Simulation summary

| Crystal | Space group | Theory | Result |
|---|---|---|---|
| orthorhombic MnCN₂ | #62 | r2SCAN+rVV10 | ρ 3.07 g/cm^3; signed distance to the hull of all other phases (positive above) 94 meV/atom; atomization energy per atom 5.44 eV atom⁻¹ |
| Li2BaF4 | P2 | r²SCAN | ρ 4.60 g/cm^3; atomization energy per atom 4.81 eV atom⁻¹ |